Calculated properties

Crystal & System & Functional & Remark & Result \\
\hline
OH-terminated amorphous SiO2 (4.1 OH nm⁻²) & reaction O-H* + Ru(EtCp)2 → O-Ru(EtCp)* + EtCpH (Ru(EtCp)2 = bis(ethylcyclopentadienyl)ruthenium) at a full inhibitor layer of benzotriazole (bound by benzotriazole + OH* → C6H4N3* + H2O; 2.1 per nm²), 1.45 nm² cell, gas at 10 Pa & transition-state theory on optB88-vdW//r2SCAN+rVV10 & not checked against measurements; an unconfirmed saddle; one patch of a glass that a learned potential made; the separated products may be too high; the slab has a lower form; with estimated vibrations & log10(net TOF / s⁻¹) at 150 °C, without competing reactions -16.6; log10(net TOF / s⁻¹) at 250 °C, without competing reactions -13.5; log10(net TOF / s⁻¹) at 350 °C, without competing reactions -11.8 \\
amorphous Si3N4 with surface densities of 4.3 NH2 and 4.3 NH per nm² & reaction N-H* + Hf(NMe2)4 → N-Hf(NMe2)3* + HNMe2 (Hf(NMe2)4 = tetrakis(dimethylamido)hafnium), 1.16 nm² cell, gas at 10 Pa & transition-state theory on r2SCAN+rVV10 & this method missed its lab check on sticking probabilities; crowded by its periodic images; includes a surface proton's move; its edge-sharing tetrahedra may be unusually reactive; one patch of a glass that a learned potential made; the adsorbed molecule has a nearly broken bond; the slab has a lower form & log10(net TOF / s⁻¹) at 150 °C, without competing reactions 3.3; log10(net TOF / s⁻¹) at 250 °C, without competing reactions 1.8; log10(net TOF / s⁻¹) at 350 °C, without competing reactions 0.5; log10(net TOF / s⁻¹) at 450 °C, without competing reactions -0.4 \\
bare (110) face of tungsten & reaction Hf(NO3)4 → HfN4O12* (with its ring open) at a full inhibitor layer of bis(dimethylamino)dimethylsilane (bound by SiMe2(NMe2)2 → SiC4H12N* + C2H6N*; 1.3 per nm²), less one molecule per cell,, 1.48 nm² cell, gas at 10 Pa & transition-state theory on r2SCAN+rVV10 & not checked against measurements; a product has no bond to the surface, and might desorb; an upper limit; other bonds change too; with estimated vibrations & log10(net TOF / s⁻¹) at 150 °C, without competing reactions 4.1; log10(net TOF / s⁻¹) at 250 °C, without competing reactions 4.0; log10(net TOF / s⁻¹) at 350 °C, without competing reactions 4.0 \\
bare (0001) face of ruthenium & reaction phenol → OPh* + H* (by O-H scission), 1.01 nm² cell, gas at 10 Pa & transition-state theory on optB88-vdW//r2SCAN+rVV10 & r2SCAN+rVV10 missed its lab check on sticking probabilities & log10(net TOF / s⁻¹) at 150 °C, without competing reactions 4.4; log10(net TOF / s⁻¹) at 250 °C, without competing reactions 4.4; log10(net TOF / s⁻¹) at 350 °C, without competing reactions 4.3; log10(net TOF / s⁻¹) at 450 °C, without competing reactions 4.3 \\
OH-terminated amorphous Al2O3 (7.2 OH nm⁻²) & reaction HfCl4 → HfCl3* + Cl*, 1.11 nm² cell, gas at 10 Pa & transition-state theory on HSE06-D3(BJ)//r2SCAN+rVV10 & r2SCAN+rVV10 missed its lab check on sticking probabilities; includes a surface proton's move; one patch of a glass that a learned potential made; other bonds change too; the product can fall back, so it assumes a further step that takes 1 s; the product is barely a minimum; the slab has a lower form & log10(net TOF / s⁻¹) at 150 °C, without competing reactions -1.9; log10(net TOF / s⁻¹) at 250 °C, without competing reactions -1.5; log10(net TOF / s⁻¹) at 350 °C, without competing reactions -1.3; log10(net TOF / s⁻¹) at 450 °C, without competing reactions -1.1 \\